1. amorphous InGaZnO4 generated with a cooling rate of 270 K/ps, O atom (bonded to 3 Ga at 1.89 to 2.03 Å), sample 1, generated by quenching, no defect introduced: r2SCAN with semicore states (remark: such values missed their lab check; a learned potential made the glass) C_Q(¹⁷O) -4.28 MHz